transition-state theory on RPBE//r²SCAN+rVV10 predicts that the etch step (*N)2SiF2 + HF(g) + HF(g) → (*N)SiF3 + *NH + HF(g) (HF breaking the Si-N back bond, with a second HF as the proton's relay; once the site has reacted with 1 HF) on a-Si3N4 with 4.3 NH2/nm² and 4.3 NH/nm² (at the silicon atom that originally has 1.59 and 1.60 Å Si-F bonds and 1.71 and 1.73 Å Si-N bonds, losing the 1.71 Å bond, 1.16 nm² per cell) (remark: r2SCAN+rVV10 missed its lab check on barriers; a higher saddle may lie on the way; a proton is already shared or passed in the adsorbed state; its edge-sharing tetrahedra may be unusually reactive; one patch of a glass that a learned potential made; one site of one small amorphous model; the surface is metastable, as it has a lower form) has a common logarithm of the rate coefficient in s⁻¹ for crossing the barrier from the adsorbed state at 25 °C of -6.3, a common logarithm of the rate coefficient in s⁻¹ for crossing the barrier from the adsorbed state at 250 °C of 1.9 and a common logarithm of the rate coefficient in s⁻¹ for crossing the barrier from the adsorbed state at 600 °C of 6.2.
transition-state theory on HSE06-D3(BJ)//r²SCAN+rVV10 predicts that the reaction O-AlMe(OiPr)* + H2O → O-AlMe(OH)* + iPrOH (co-reactant's ligand exchange; following O-H* + AlMe2(OiPr) → O-AlMe(OiPr)* + CH4; the grafted Al is bonded to one O and one OH of the surface) on α-cristobalite SiO2(101) surface with 4.9 single silanol groups/nm² (in-plane supercell area of 1.63 nm²) (remark: r2SCAN+rVV10 missed its lab check on barriers; the products lie above the transition state) has a common logarithm of the rate coefficient in s⁻¹ for reaction from the adsorbed state at T = 100 °C of 9.4, a common logarithm of the rate coefficient in s⁻¹ for reaction from the adsorbed state at T = 200 °C of 9.9, a common logarithm of the rate coefficient in s⁻¹ for reaction from the adsorbed state at T = 300 °C of 10.2 and a common logarithm of the rate coefficient in s⁻¹ for reaction from the adsorbed state at T = 400 °C of 10.4.
transition-state theory on rev-vdW-DF2//r²SCAN+rVV10 predicts that the reaction AlMe2(OiPr) → AlMe(OiPr)* + Me* (dissociative adsorption) on bare TiN(100) (1.16 nm² cell) (remark: r2SCAN+rVV10 missed its lab check on barriers; its electronic state is in doubt) has a log10 of the rate coefficient in s⁻¹ for crossing the barrier out of the adsorbed state at 100 °C of -12.0, a log10 of the rate coefficient in s⁻¹ for crossing the barrier out of the adsorbed state at 200 °C of -6.6, a log10 of the rate coefficient in s⁻¹ for crossing the barrier out of the adsorbed state at 300 °C of -3.1 and a log10 of the rate coefficient in s⁻¹ for crossing the barrier out of the adsorbed state at 400 °C of -0.6.
transition-state theory on HSE06-D3(BJ)//r²SCAN+rVV10 with a ωB97M-V cluster correction gives the etch step (*Ge)(*GeH)2GeF + HF(g) + H2O(g) → (*GeH)2GeF2 + *GeH + H2O(g) (HF breaking the Ge-Ge back bond, with H2O as the proton's relay) on H-terminated Ge(110) (one H per surface Ge atom) (simulation cell of 1.36 nm²) (remark: r2SCAN+rVV10 missed its lab check on barriers; a higher saddle may lie on the way; a lower path may exist) a common logarithm of the rate coefficient in s⁻¹ for crossing the barrier from the adsorbed state at 25 °C of -20.8, a common logarithm of the rate coefficient in s⁻¹ for crossing the barrier from the adsorbed state at 250 °C of -7.1 and a common logarithm of the rate coefficient in s⁻¹ for crossing the barrier from the adsorbed state at 600 °C of 0.1.
transition-state theory on r²SCAN+rVV10 predicts that the reaction O-H* + O-ZnEt* → (O)2Zn* + C2H6 (later ligand exchange; following O-H* + ZnEt2 → O-ZnEt* + C2H6; the grafted Zn is bonded to one O and two OH of the surface) on hydroxyl-terminated β-Ga2O3(010), 5.8 terminal OH and 5.8 bridging OH per nm² (A = 1.37 nm² per surface cell) (remark: this method missed its lab check on barriers; a higher saddle may lie on the way) has a base-10 logarithm of the barrier-crossing rate constant in s⁻¹ at 100 °C of -2.9, a base-10 logarithm of the barrier-crossing rate constant in s⁻¹ at 200 °C of 0.3, a base-10 logarithm of the barrier-crossing rate constant in s⁻¹ at 300 °C of 2.4 and a base-10 logarithm of the barrier-crossing rate constant in s⁻¹ at 400 °C of 3.9.
transition-state theory on rev-vdW-DF2//r²SCAN+rVV10 predicts that the reaction OH* + tBuOH → OtBu* + H2O (surface group's replacement) on hydroxylated monoclinic HfO2(-111), with 2.3 terminal OH and 2.3 bridging OH per nm² (in-plane supercell area of 1.31 nm²) (remark: not checked against measurements; a lower path may exist; the barrier may be largely the molecule's release from another site; the products lie above the transition state) has a common logarithm of the rate coefficient in s⁻¹ for reaction from the adsorbed state at T = 100 °C of 8.9, a common logarithm of the rate coefficient in s⁻¹ for reaction from the adsorbed state at T = 200 °C of 9.8, a common logarithm of the rate coefficient in s⁻¹ for reaction from the adsorbed state at T = 300 °C of 10.4 and a common logarithm of the rate coefficient in s⁻¹ for reaction from the adsorbed state at T = 400 °C of 10.8.
transition-state theory on r²SCAN+rVV10 predicts that the reaction O-H* + AlMe2(OiPr) → O-AlMe(OiPr)* + CH4 (first ligand exchange) on amorphous InGaZnO4 with 6.9 OH per nm² (1.16 nm² cell) (remark: this method missed its lab check on barriers; one patch of a glass that a learned potential made) has a common logarithm of the rate coefficient in s⁻¹ for reaction from the adsorbed state at T = 100 °C of 2.9, a common logarithm of the rate coefficient in s⁻¹ for reaction from the adsorbed state at T = 200 °C of 5.1, a common logarithm of the rate coefficient in s⁻¹ for reaction from the adsorbed state at T = 300 °C of 6.5 and a common logarithm of the rate coefficient in s⁻¹ for reaction from the adsorbed state at T = 400 °C of 7.5.
transition-state theory on r²SCAN+rVV10 gives the reaction C2H5* + H* → C2H6(g) (recombinative desorption) at two bonded surface atoms (Ga-C2H5 and As-H) on otherwise bare GaAs(111)A-(2 × 2) surface (A = 1.66 nm² per surface cell) (remark: this method missed its lab check on barriers; a higher saddle may lie on the way) a base-10 logarithm of the barrier-crossing rate constant in s⁻¹ at 400 °C of 2.8, a base-10 logarithm of the barrier-crossing rate constant in s⁻¹ at 550 °C of 4.7 and a base-10 logarithm of the barrier-crossing rate constant in s⁻¹ at 700 °C of 6.0.
transition-state theory on HSE06-D3(BJ)//r²SCAN+rVV10 gives the reaction N-H* + GaCl3 → N-GaCl2* + HCl (first ligand exchange) on GaN(10-10) with NH2 and H coadsorbed on all surface Ga and N sites, respectively (one per site) (in-plane supercell area of 0.99 nm²) (remark: r2SCAN+rVV10 missed its lab check on barriers; the products lie above the transition state) a common logarithm of the rate coefficient in s⁻¹ for reaction from the adsorbed state at T = 100 °C of 2.2, a common logarithm of the rate coefficient in s⁻¹ for reaction from the adsorbed state at T = 200 °C of 4.3, a common logarithm of the rate coefficient in s⁻¹ for reaction from the adsorbed state at T = 300 °C of 5.7 and a common logarithm of the rate coefficient in s⁻¹ for reaction from the adsorbed state at T = 400 °C of 6.6.
transition-state theory on HSE06-D3(BJ)//r²SCAN+rVV10 with a ωB97M-V cluster correction predicts that the etch step (*Si)GeF3 → *SiF + GeF2(g) (GeF2 leaving) on H-terminated Si(111) (one H per surface Si atom) (simulation cell of 1.15 nm²) (remark: r2SCAN+rVV10 missed its lab check on barriers) has a log₁₀[k(25 °C)/s⁻¹] for the barrier-crossing step of -6.3, a log₁₀[k(250 °C)/s⁻¹] for the barrier-crossing step of 2.0 and a log₁₀[k(600 °C)/s⁻¹] for the barrier-crossing step of 6.5.
transition-state theory on rev-vdW-DF2//r²SCAN+rVV10 predicts that the reaction NH3 → NH2* + H* (dissociative adsorption) on pristine Ag(111) surface (A = 1.15 nm² per surface cell) (remark: r2SCAN+rVV10 missed its lab check on barriers) has a log10 of the rate coefficient in s⁻¹ for crossing the barrier out of the adsorbed state at 300 °C of -5.0 and a log10 of the rate coefficient in s⁻¹ for crossing the barrier out of the adsorbed state at 400 °C of -2.4.
transition-state theory on HSE06-D3(BJ)//r²SCAN+rVV10 gives the reaction O-Y(MeCp)2* + H2O → O-Y(MeCp)(OH)* + MeCpH (co-reactant's ligand exchange; following O-H* + Y(MeCp)3 → O-Y(MeCp)2* + MeCpH; the grafted Y is bonded to one O and one OH of the surface) on bixbyite Y2O3(111) with a bridging hydroxyl coverage of 3.1 OH/nm² (A = 1.94 nm² per surface cell) (remark: r2SCAN+rVV10 missed its lab check on barriers; the barrier may be largely the molecule's release from another site; the products lie above the transition state) a log10 of the rate coefficient in s⁻¹ for crossing the barrier out of the adsorbed state at 400 °C of 6.0.